Calculated properties

Ca₂ZnAsN (space group P2₁/m), p-type carriers | r²SCAN with spin–orbit coupling (remark: The undoped crystal's own electrons and holes change the coefficient by 10 μV/K or more up to 10¹⁸ per cm³ at 900 K, and the second set's often at heavier doping and lower temperature too. Those values hang on the gap, and on giving electrons and holes the same relaxation time. r2SCAN usually makes a gap too narrow. HSE06 gives these bands a gap of 1.45 eV) | Seebeck coefficient S at T = 600 K and doping concentration 1e+18 cm⁻³: 514 μV/K | Seebeck coefficient S at T = 600 K and doping concentration 1e+19 cm⁻³: 319 μV/K | Seebeck coefficient S at T = 600 K and doping concentration 1e+20 cm⁻³: 148 μV/K | Seebeck coefficient S at T = 600 K and doping concentration 1e+21 cm⁻³: 40 μV/K
MgHfN2 (space group R-3m), at 600 K | r2SCAN | median mean free path of heat carriers: 15 nm | median group velocity of heat-carrying phonons: 3.8 km s⁻¹ | median phonon lifetime (heat-carrying modes): 4.0 ps